We ran r²SCAN on WMo2Cr (F-43m) (-1.5% biaxial strain in the (001) plane) (remark: without LO-TO splitting) and found that its highest zone-center phonon frequency is 281 cm⁻¹.

When intermetallic Sc3Ru2Cu (P4/mmm) is calculated with LDA, the density of states within about 0.2 eV of the Fermi level is 0.607 states/eV per atom.